Computed values

Formula; Case; Functional; Remark; Result
amorphous indium gallium zinc oxide with an atomic ratio of In:Ga:Zn = 2:3:1; O atom (bonded to 2 In and 2 Ga at 1.88 to 2.39 Å), defect-free, melt-quenched sample 8; LAK on r2SCAN geometries; "such values missed their lab check; a learned potential made the glass"; NQCC C_Q for ¹⁷O 2.80 MHz
amorphous InZnO_x (In/Zn = 2/1); "O atom (of a hydroxyl; neighbours Zn at 2.02 Å (which has 4 O), Zn at 2.09 Å (4 O), In at 2.33 Å (6 O); H at 0.967 Å; 0.97 Å from the defect) at interstitial H (charge +1; as a hydroxyl; nearest metals Zn at 2.4 Å, Zn at 2.5 Å, Zn at 2.5 Å, In at 2.8 Å and Zn at 2.9 Å)"; r2SCAN; "such values missed their lab check; a learned potential made the glass"; "NQCC C_Q for ¹⁷O -7.23 MHz; quadrupolar asymmetry parameter ηQ 0.17"
amorphous GaZnO_x (Ga/Zn = 1/2); "O atom (bonded to 1 Ga and 2 Zn; 2.98 Å from the defect) (the lower in coupling of 2 such) at an O vacancy with one H 4.0 Å away (charge -1; as H on metal; the missing O was bonded to 1 Ga and 2 Zn; the metals nearest to the vacant site are Zn at 1.4 Å, Zn at 1.7 Å, Ga at 2.1 Å, Ga at 3.1 Å and Zn at 3.2 Å)"; HSE06 on r2SCAN geometries; "such values missed their lab check; a learned potential made the glass; metals trap two of the electrons, and in HSE06 such forms are almost never as stable as charge +1"; NQCC C_Q for ¹⁷O -3.84 MHz
amorphous GaZnO_x (Ga/Zn = 1/5); O atom (bonded to 4 Zn at 1.98 to 2.04 Å), defect-free, melt-quenched sample 4; r2SCAN with semicore states; "such values missed their lab check; a learned potential made the glass"; NQCC C_Q for ¹⁷O -1.52 MHz
amorphous indium gallium zinc oxide with an atomic ratio of In:Ga:Zn = 1:3:6; O atom (bonded to 2 In, 1 Ga and 1 Zn at 2.04 to 2.24 Å), defect-free, melt-quenched sample 6; LAK on r2SCAN geometries; "such values missed their lab check; a learned potential made the glass"; NQCC C_Q for ¹⁷O 2.38 MHz
amorphous InGaO_x (In/Ga = 1/5); "O atom (bonded to 3 Ga; 3.88 Å from the defect) at interstitial H (charge +1; as a hydroxyl; nearest metals Ga at 2.2 Å, Ga at 2.5 Å, In at 2.6 Å, Ga at 2.8 Å and Ga at 3.0 Å)"; LAK on r2SCAN geometries; "such values missed their lab check; a learned potential made the glass"; NQCC C_Q for ¹⁷O 4.55 MHz
amorphous In-Ga-Zn oxide (In:Ga:Zn = 3:1:2); "O atom (bonded to 2 In and 2 Zn; 3.80 Å from the defect) at an O vacancy holding two H (charge +2; as one H on metal and a hydroxyl; the missing O was bonded to 4 In; nearest metals In at 2.1 Å, In at 2.3 Å, In at 2.3 Å, In at 2.6 Å and Ga at 3.5 Å)"; HSE06 on r2SCAN geometries; "such values missed their lab check; a learned potential made the glass"; NQCC C_Q for ¹⁷O 2.58 MHz
amorphous In-Ga-Zn oxide (In:Ga:Zn = 1:4:1); "O atom (of a hydroxyl; neighbours Ga at 2.06 Å (which has 5 O), In at 2.12 Å (5 O); H at 0.993 Å; 0.99 Å from the defect) at interstitial H (charge -1; as a hydroxyl; nearest metals Ga at 2.4 Å, In at 2.4 Å, Ga at 2.5 Å, Zn at 2.6 Å and Ga at 2.7 Å)"; HSE06 on r2SCAN geometries; "such values missed their lab check; a learned potential made the glass; metals trap two of the electrons, and in HSE06 such forms are almost never as stable as charge +1"; "NQCC C_Q for ¹⁷O -5.00 MHz; quadrupolar asymmetry parameter ηQ 0.89"
amorphous Ga-Zn oxide (Ga:Zn = 2:1); "O atom (bonded to 2 Ga and 1 Zn; 3.63 Å from the defect) at an O vacancy holding one H (charge +1; as H on metal; the missing O was bonded to 3 Ga; nearest metals Ga at 1.7 Å, Ga at 2.1 Å, Ga at 3.0 Å, Ga at 3.0 Å and Zn at 3.1 Å)"; HSE06 on r2SCAN geometries; "such values missed their lab check; a learned potential made the glass"; NQCC C_Q for ¹⁷O 5.30 MHz
amorphous In-Ga-Zn oxide (In:Ga:Zn = 1:3:2); O atom (bonded to 2 Ga and 1 Zn at 1.83 to 1.92 Å) (the higher in coupling of 2 such), defect-free, quenched sample 8; r2SCAN with semicore states; "such values missed their lab check; a learned potential made the glass"; NQCC C_Q for ¹⁷O 5.99 MHz
amorphous In-Zn oxide (In:Zn = 1:1); "O atom (bonded to 2 In and 2 Zn; 3.03 Å from the defect) at an O vacancy with one H 3.6 Å away (charge -1; as H on metal; the missing O was bonded to 1 In and 3 Zn; the metals nearest to the vacant site are In at 2.0 Å, Zn at 2.1 Å, In at 2.4 Å, In at 2.6 Å and Zn at 3.1 Å)"; LAK on r2SCAN geometries; "such values missed their lab check; a learned potential made the glass; it may ionize in a larger cell; metals trap two of the electrons, and in HSE06 such forms are almost never as stable as charge +1"; NQCC C_Q for ¹⁷O -2.30 MHz
glassy Ga2O3; O atom (bonded to 4 Ga at 1.91 to 2.23 Å), defect-free, melt-quenched sample 8; r2SCAN with semicore states; "such values missed their lab check; a learned potential made the glass"; NQCC C_Q for ¹⁷O 2.24 MHz
amorphous InZnO_x (In/Zn = 1/2); "O atom (bonded to 2 In and 2 Zn; 3.26 Å from the defect) at interstitial H (charge -1; as a hydroxyl; nearest metals Zn at 2.5 Å, Zn at 2.7 Å, In at 2.8 Å, Zn at 2.8 Å and In at 3.1 Å)"; LAK on r2SCAN geometries; "such values missed their lab check; a learned potential made the glass; it may ionize in a larger cell; metals trap two of the electrons, and in HSE06 such forms are almost never as stable as charge +1; includes a lasting rearrangement of the glass"; NQCC C_Q for ¹⁷O -1.84 MHz
amorphous indium gallium zinc oxide with an atomic ratio of In:Ga:Zn = 10:1:1; "O atom (bonded to 3 In and 1 Ga; 3.68 Å from the defect) at an O vacancy (charge +2; the missing O was bonded to 2 In and 1 Zn; nearest metals Zn at 2.2 Å, In at 2.3 Å, In at 2.9 Å, Ga at 3.0 Å and In at 3.6 Å)"; LAK on r2SCAN geometries; "such values missed their lab check; a learned potential made the glass"; NQCC C_Q for ¹⁷O 2.71 MHz
amorphous GaZnO_x (Ga/Zn = 5/1); O atom (bonded to 3 Ga at 1.85 to 1.92 Å), defect-free, melt-quenched sample 5; LAK on r2SCAN geometries; "such values missed their lab check; a learned potential made the glass"; NQCC C_Q for ¹⁷O 4.89 MHz
amorphous InGaO_x (In/Ga = 1/2); "O atom (bonded to 1 In and 2 Ga; 2.95 Å from the defect) at an O vacancy holding one H (charge -1; as H on metal; the missing O was bonded to 3 Ga; nearest metals Ga at 2.0 Å, Ga at 2.0 Å, Ga at 2.6 Å, In at 3.2 Å and Ga at 3.3 Å)"; LAK on r2SCAN geometries; "such values missed their lab check; a learned potential made the glass; metals trap two of the electrons, and in HSE06 such forms are almost never as stable as charge +1"; NQCC C_Q for ¹⁷O 5.24 MHz
amorphous indium gallium zinc oxide with an atomic ratio of In:Ga:Zn = 1:1:2; "O atom (bonded to 2 In and 2 Zn; 3.13 Å from the defect) at an O vacancy (charge +2; the missing O was bonded to 1 Ga and 3 Zn; nearest metals Zn at 2.2 Å, Zn at 2.3 Å, Zn at 2.3 Å, Ga at 2.7 Å and Zn at 3.2 Å)"; HSE06 on r2SCAN geometries; "such values missed their lab check; a learned potential made the glass"; NQCC C_Q for ¹⁷O 2.21 MHz
amorphous In-Ga-Zn oxide (In:Ga:Zn = 2:1:2); O atom (bonded to 1 In, 1 Ga and 1 Zn at 1.79 to 2.14 Å), defect-free, quenched sample 7; LAK on r2SCAN geometries; "such values missed their lab check; a learned potential made the glass; the sign means little, as η is near 1"; NQCC C_Q for ¹⁷O 3.83 MHz
amorphous InZnO_x (In/Zn = 1/3); "O atom (bonded to 3 In and 1 Zn; to 2 In and 2 Zn without the defect; 3.26 Å from the defect) at an O vacancy holding two H (charge +2; as one H on metal and a hydroxyl; the missing O was bonded to 3 In and 1 Zn; nearest metals Zn at 1.7 Å, In at 2.0 Å, In at 2.6 Å, In at 3.0 Å and In at 3.6 Å)"; HSE06 on r2SCAN geometries; "such values missed their lab check; a learned potential made the glass; the sign means little, as η is near 1"; NQCC C_Q for ¹⁷O 3.37 MHz
amorphous indium gallium zinc oxide with an atomic ratio of In:Ga:Zn = 1:2:1; O atom (bonded to 1 In and 2 Ga at 1.85 to 2.16 Å), defect-free, melt-quenched sample 7; LAK on r2SCAN geometries; "such values missed their lab check; a learned potential made the glass"; NQCC C_Q for ¹⁷O 5.38 MHz
amorphous indium gallium zinc oxide with an atomic ratio of In:Ga:Zn = 5:1:6; "O atom (bonded to 2 In and 1 Zn; 3.96 Å from the defect) at an O vacancy (charge 0; the missing O was bonded to 2 In and 2 Zn; nearest metals In at 1.8 Å, In at 1.9 Å, Zn at 2.0 Å, Zn at 2.6 Å and Ga at 3.7 Å)"; r2SCAN; "such values missed their lab check; a learned potential made the glass"; "NQCC C_Q for ¹⁷O 4.84 MHz; quadrupolar asymmetry parameter ηQ 0.48"
amorphous In-Ga-Zn oxide (In:Ga:Zn = 2:1:3); O atom (bonded to 1 In, 1 Ga and 2 Zn at 1.98 to 2.15 Å), defect-free, quenched sample 3; r2SCAN with semicore states; "such values missed their lab check; a learned potential made the glass; the sign means little, as η is near 1"; NQCC C_Q for ¹⁷O 2.43 MHz
a-InGaZnO4 at a low density of 4.75 g/cm³; "O atom (bonded to 2 In and 1 Zn; 3.14 Å from the defect) at an O vacancy with one H 4.1 Å away (charge +1; as H on metal; the missing O was bonded to 2 Ga and 1 Zn; the metals nearest to the vacant site are Zn at 2.0 Å, Ga at 2.5 Å, Ga at 3.3 Å, In at 3.6 Å and In at 3.7 Å)"; LAK on r2SCAN geometries; "such values missed their lab check; a learned potential made the glass; includes a lasting rearrangement of the glass"; NQCC C_Q for ¹⁷O 5.48 MHz
amorphous InGaO_x (In/Ga = 2/1); O atom (bonded to 2 In and 1 Ga at 1.83 to 2.18 Å), defect-free, melt-quenched sample 6; r2SCAN with semicore states; "such values missed their lab check; a learned potential made the glass"; NQCC C_Q for ¹⁷O 5.28 MHz
amorphous InGaO_x (In/Ga = 1/1); O atom (bonded to 2 In and 1 Ga at 1.81 to 2.18 Å), defect-free, melt-quenched sample 7; LAK on r2SCAN geometries; "such values missed their lab check; a learned potential made the glass"; NQCC C_Q for ¹⁷O 6.15 MHz
amorphous indium gallium zinc oxide with an atomic ratio of In:Ga:Zn = 3:2:1; "O atom (bonded to 3 In; 3.19 Å from the defect) at an O vacancy holding one H (charge -1; as H on metal; the missing O was bonded to 1 In, 1 Ga and 2 Zn; nearest metals Ga at 1.8 Å, Zn at 2.1 Å, In at 2.4 Å, Zn at 2.7 Å and Ga at 3.2 Å)"; r2SCAN; "such values missed their lab check; a learned potential made the glass; it may ionize in a larger cell; metals trap two of the electrons, and in HSE06 such forms are almost never as stable as charge +1"; "NQCC C_Q for ¹⁷O 5.49 MHz; quadrupolar asymmetry parameter ηQ 0.38"
amorphous indium gallium zinc oxide with an atomic ratio of In:Ga:Zn = 4:1:1; "O atom (bonded to 3 In and 1 Zn; 3.20 Å from the defect) at interstitial H (charge -1; as H on metal; nearest metals Zn at 1.7 Å, In at 1.9 Å, In at 3.1 Å, Zn at 3.2 Å and In at 3.2 Å)"; r2SCAN; "such values missed their lab check; a learned potential made the glass; usually not the lowest form at this charge"; "NQCC C_Q for ¹⁷O 2.30 MHz; quadrupolar asymmetry parameter ηQ 0.75"
amorphous InZnO_x (In/Zn = 5/1); O atom (bonded to 3 In at 2.00 to 2.12 Å), defect-free, melt-quenched sample 6; LAK on r2SCAN geometries; "such values missed their lab check; a learned potential made the glass"; NQCC C_Q for ¹⁷O 3.29 MHz